DFT results

| Formula | Functional | Remark | Density [g cm⁻³] | Tensile modulus [GPa] | avg. CN of cations | Average bond length d_avg [Å] | Energy of formation from the elements [eV per atom] |
|---|---|---|---|---|---|---|---|
| amorphous SiO2-B2O3-Na2O (26.8 mol% B2O3 and 18.1 mol% Na2O, balance SiO2) | r2SCAN+rVV10 | a learned potential made the glass | 2.245 | 45.5 | 4.06 | 1.818 | -2.68 |